DFT results

Crystal & System & Theory & Remark & Fermi level position above the GaN VBM where the stable charge state changes between +6 and +5 [eV] & Fermi level position above the GaN VBM where the stable charge state changes between +5 and 0 [eV] \\
\hline
near-interface V_Ga-3H complex at Al2O3 on GaN(0001) & 0.8 Å from the Al2O3/Ga-face GaN(0001) interface (interface 1), on the GaN side & HISS & one site in one model; the defect moves or rebonds away from this site; includes a wider rearrangement of the stack; an unsure charge correction; its depth differs with its charge; the same calculation in HSE06 missed its lab check & 0.66 & 1.00 \\